Simulation summary

Calculations on orthorhombic Ag-Zn-Ga compound AgZn₆Ga₅ (#47) with r²SCAN yield a silver 4d density of states at the Fermi energy per eV per silver atom of 0.055, a zinc 3d density of states at the Fermi energy per eV per zinc atom of 0.009, a gallium 4s density of states at the Fermi energy per eV per gallium atom of 0.076 and a gallium 4p density of states at the Fermi energy per eV per gallium atom of 0.30.
Calculations on tetragonal Mg-Ti-Pd compound MgTi₃Pd₁₂ (#123) with r²SCAN yield a titanium 3d density of states at the Fermi energy per eV per titanium atom of 0.49 and a palladium 4d density of states at the Fermi energy per eV per palladium atom of 0.33.
Calculations on cubic Ca-Mg-Rh compound CaMgRh₄ (#216) with r²SCAN yield a calcium 3d density of states at the Fermi energy per eV per calcium atom of 0.12 and a rhodium 4d density of states at the Fermi energy per eV per rhodium atom of 1.42.
Calculations on orthorhombic silver indium disulfide (#31) with r2SCAN+rVV10 yield a silver 4d density of states at the Fermi energy per eV per silver atom of 0.036, an indium 5s density of states at the Fermi energy per eV per indium atom of 0.005, an indium 5p density of states at the Fermi energy per eV per indium atom of 0.003 and a sulfur 3p density of states at the Fermi energy per eV per sulfur atom of 0.039.
With r²SCAN, we obtain for orthorhombic Sc₄AsSe₂ (#63) a scandium 3d density of states at the Fermi energy per eV per scandium atom of 0.99, an arsenic 4s density of states at the Fermi energy per eV per arsenic atom of 0.007, an arsenic 4p density of states at the Fermi energy per eV per arsenic atom of 0.033 and a selenium 4p density of states at the Fermi energy per eV per selenium atom of 0.067.
With r²SCAN, we obtain for monoclinic Mn-Zn compound Mn₃Zn₇ (#12) a manganese 3d density of states at the Fermi energy per eV per manganese atom of 0.69 and a zinc 3d density of states at the Fermi energy per eV per zinc atom of 0.009.
With r2SCAN+U, we obtain for orthorhombic neptunium plutonium fluoride (NpPu₂F₁₁) (#72) a neptunium 6d density of states at the Fermi energy per eV per neptunium atom of 0.004, a neptunium 5f density of states at the Fermi energy per eV per neptunium atom of 0.061, a plutonium 6d density of states at the Fermi energy per eV per plutonium atom of 0.004, a plutonium 5f density of states at the Fermi energy per eV per plutonium atom of 2.84 and a fluorine 2p density of states at the Fermi energy per eV per fluorine atom of 0.018.
Calculations on tetragonal Sc₅CBi₂Sb (#123) with r²SCAN yield a scandium 3d density of states at the Fermi energy per eV per scandium atom of 1.07, a carbon 2p density of states at the Fermi energy per eV per carbon atom of 0.063, a bismuth 6s density of states at the Fermi energy per eV per bismuth atom of 0.005, a bismuth 6p density of states at the Fermi energy per eV per bismuth atom of 0.067, an antimony 5s density of states at the Fermi energy per eV per antimony atom of 0.002 and an antimony 5p density of states at the Fermi energy per eV per antimony atom of 0.067.
With r²SCAN, we obtain for Pd8AuSn6 (R-3) a palladium 4d density of states at the Fermi energy per eV per palladium atom of 0.23, a gold 5d density of states at the Fermi energy per eV per gold atom of 0.10, a tin 5s density of states at the Fermi energy per eV per tin atom of 0.099 and a tin 5p density of states at the Fermi energy per eV per tin atom of 0.40.
Calculations on cubic Ti-Zn compound Ti₃Zn (#221) with r²SCAN yield a titanium 3d density of states at the Fermi energy per eV per titanium atom of 1.06 and a zinc 3d density of states at the Fermi energy per eV per zinc atom of 0.020.
With r²SCAN, we obtain for trigonal chromium heminitride (#162) a chromium 3d density of states at the Fermi energy per eV per chromium atom of 0.56 and a nitrogen 2p density of states at the Fermi energy per eV per nitrogen atom of 0.066.
With r²SCAN, we obtain for orthorhombic Cr-Co compound CrCo₅ (#38) a chromium 3d density of states at the Fermi energy per eV per chromium atom of 1.05 and a cobalt 3d density of states at the Fermi energy per eV per cobalt atom of 0.72.
With r²SCAN, we obtain for orthorhombic Y-Ni-Rh compound Y₆NiRh₅ (#65) an yttrium 4d density of states at the Fermi energy per eV per yttrium atom of 0.36, a nickel 3d density of states at the Fermi energy per eV per nickel atom of 0.54 and a rhodium 4d density of states at the Fermi energy per eV per rhodium atom of 0.44.
With r²SCAN, we obtain for orthorhombic Nb-Co-Ir compound Nb₃Co₃Ir₂ (#47) a niobium 4d density of states at the Fermi energy per eV per niobium atom of 0.66, a cobalt 3d density of states at the Fermi energy per eV per cobalt atom of 0.69 and an iridium 5d density of states at the Fermi energy per eV per iridium atom of 0.42.
With r²SCAN, we obtain for Tc2As3 (P-1) a technetium 4d density of states at the Fermi energy per eV per technetium atom of 0.60, an arsenic 4s density of states at the Fermi energy per eV per arsenic atom of 0.014 and an arsenic 4p density of states at the Fermi energy per eV per arsenic atom of 0.082.
Calculations on hexagonal Zr-Au-Zn compound ZrAuZn (#189) with r²SCAN yield a zirconium 4d density of states at the Fermi energy per eV per zirconium atom of 0.71, a gold 5d density of states at the Fermi energy per eV per gold atom of 0.070 and a zinc 3d density of states at the Fermi energy per eV per zinc atom of 0.006.
Calculations on trigonal niobium germanide (Nb₁₀Ge₇) (#162) with r²SCAN yield a niobium 4d density of states at the Fermi energy per eV per niobium atom of 0.84, a germanium 4s density of states at the Fermi energy per eV per germanium atom of 0.011 and a germanium 4p density of states at the Fermi energy per eV per germanium atom of 0.12.
Calculations on rhombohedral La-Au-In compound LaAu₃In₇ (#167) with r²SCAN yield a lanthanum 5d density of states at the Fermi energy per eV per lanthanum atom of 0.43, a lanthanum 4f density of states at the Fermi energy per eV per lanthanum atom of 0.081, a gold 5d density of states at the Fermi energy per eV per gold atom of 0.048, an indium 5s density of states at the Fermi energy per eV per indium atom of 0.055 and an indium 5p density of states at the Fermi energy per eV per indium atom of 0.20.
With r²SCAN, we obtain for ZrTi5Fe6 (Cmmm) a zirconium 4d density of states at the Fermi energy per eV per zirconium atom of 0.14, a titanium 3d density of states at the Fermi energy per eV per titanium atom of 0.18 and an iron 3d density of states at the Fermi energy per eV per iron atom of 0.13.
With r²SCAN, we obtain for orthorhombic Ti-Pt-In compound TiPtIn₂ (#63) a titanium 3d density of states at the Fermi energy per eV per titanium atom of 0.73, a platinum 5d density of states at the Fermi energy per eV per platinum atom of 0.13, an indium 5s density of states at the Fermi energy per eV per indium atom of 0.018 and an indium 5p density of states at the Fermi energy per eV per indium atom of 0.13.
With r2SCAN+rVV10, we obtain for tetragonal cerium scandium antimonide (CeScSb) (#139) a cerium 5d density of states at the Fermi energy per eV per cerium atom of 0.57, a cerium 4f density of states at the Fermi energy per eV per cerium atom of 0.38, a scandium 3d density of states at the Fermi energy per eV per scandium atom of 0.80, an antimony 5s density of states at the Fermi energy per eV per antimony atom of 0.006 and an antimony 5p density of states at the Fermi energy per eV per antimony atom of 0.053.
With r²SCAN, we obtain for orthorhombic nickel iridium silicide (NiIrSi₂) (#26) a nickel 3d density of states at the Fermi energy per eV per nickel atom of 0.35, an iridium 5d density of states at the Fermi energy per eV per iridium atom of 0.38 and a silicon 3p density of states at the Fermi energy per eV per silicon atom of 0.17.
With r²SCAN, we obtain for Ca3RuC4 (C2/m) a calcium 3d density of states at the Fermi energy per eV per calcium atom of 0.029, a ruthenium 4d density of states at the Fermi energy per eV per ruthenium atom of 0.034 and a carbon 2p density of states at the Fermi energy per eV per carbon atom of 0.036.
Calculations on hexagonal La-Zn-Ga compound LaZn₂Ga (#194) with r²SCAN yield a lanthanum 5d density of states at the Fermi energy per eV per lanthanum atom of 0.37, a lanthanum 4f density of states at the Fermi energy per eV per lanthanum atom of 0.072, a zinc 3d density of states at the Fermi energy per eV per zinc atom of 0.006, a gallium 4s density of states at the Fermi energy per eV per gallium atom of 0.048 and a gallium 4p density of states at the Fermi energy per eV per gallium atom of 0.17.